Task: estimate the r²SCAN result for Nb2B3 [Cmcm] (at 600 K).
Answer: median mean free path Λ of thermal energy carriers 65 nm, median phonon group velocity (heat-carrying modes) 4.3 km s⁻¹ and thermal-conductivity-weighted median phonon lifetime 14 ps

Q: What does r2SCAN + spin-orbit coupling give for conduction electrons in AgAlTe2 [#122]?
A: The S (900 K, doping 1e+18 cm⁻³) is -414 uV/K, the S (900 K, doping 1e+19 cm⁻³) is -231 uV/K and the S (900 K, doping 1e+20 cm⁻³) is -139 uV/K.

Task: estimate the HSE06 + spin-orbit coupling result for conduction electrons in CdCu2S2Se2Sn [#5].
Answer: S (600 K, doping 1e+18 cm⁻³) -318 uV/K, S (600 K, doping 1e+19 cm⁻³) -144 uV/K and S (600 K, doping 1e+20 cm⁻³) -50 uV/K

Q: What does r2SCAN + spin-orbit coupling give for p-type conduction in Mg2N3Ta [#15]?
A: The peak τ-scaled power factor σS²/τ at 600 K under the constraint abs(S) ≥ 100 μV K⁻¹ is 10 ×10¹⁰ W/(m K² s).

Q: What does r2SCAN+rVV10 and r2SCAN give for AgCN [#160]?
A: The Froehlich coupling parameter of the electron polaron is 2.53, the binding energy of the electron polaron is 55 meV, the electron effective mass including polaronic renormalisation is 1.0 m₀, the Fröhlich coupling constant α for holes is 3.57, the binding energy of the hole polaron is 78 meV and the polaron-renormalized hole effective mass is 2.9 m₀.

Task: estimate the r2SCAN + spin-orbit coupling result for conduction electrons in ordered BeTe0.5S0.5 [#122].
Answer: S (900 K, doping 1e+18 cm⁻³) -614 uV/K, S (900 K, doping 1e+19 cm⁻³) -417 uV/K, S (900 K, doping 1e+20 cm⁻³) -226 uV/K and S (900 K, doping 1e+21 cm⁻³) -79 uV/K

Q: What does r2SCAN+U give for K2Mn(SeO4)2·2H2O [#2]?
A: The one-dimensional r.m.s. amplitude of vibration of potassium atoms at 0 K is 0.065 Å, the one-dimensional r.m.s. amplitude of vibration of manganese atoms at 0 K is 0.048 Å, the one-dimensional r.m.s. amplitude of vibration of hydrogen atoms at 0 K is 0.144 Å, the one-dimensional r.m.s. amplitude of vibration of selenium atoms at 0 K is 0.042 Å and the one-dimensional r.m.s. amplitude of vibration of oxygen atoms at 0 K is 0.071 Å.

Q: What does HSE06 + spin-orbit coupling give for conduction electrons in BaHI [#129]?
A: The largest ratio of power factor to scattering time at 300 K is 3.1 ×10¹⁰ W/(m K² s), the largest ratio of power factor to scattering time at 600 K is 8.6 ×10¹⁰ W/(m K² s) and the largest ratio of power factor to scattering time at 900 K is 18 ×10¹⁰ W/(m K² s).

Task: estimate the r²SCAN result for O6RhSr2Zr [#2] (remark: has imaginary modes; may be too low, without LO-TO splitting).
Answer: highest lattice vibrational frequency 804 cm^-1

Task: estimate the r²SCAN result for Li2TaNbO6 [R3].
Answer: binding energy Eb of the Frohlich hole polaron 304 meV and large-polaron binding energy for electrons 327 meV

Q: What does r²SCAN give for AgCuGa2O4 [#187] (T = 300 K)?
A: The frequency ω at which the normalized cumulative κL of 100 nm grains reaches 50% is 119 cm^-1 and the frequency ω at which the normalized cumulative κL of 100 nm grains reaches 90% is 260 cm^-1.

Q: What does r²SCAN give for half-Heusler RhSbTi [#216]?
A: The highest lattice vibrational frequency is 279 cm^-1, the frequency of the highest longitudinal optical (LO) mode at the Γ point is 279 cm^-1, the average phonon frequency is 185 cm^-1, the first-moment Debye temperature is 356 K, the widest gap in the phonon density of states is 13 cm^-1 and the vibrational zero-point energy is 34.5 meV atom⁻¹.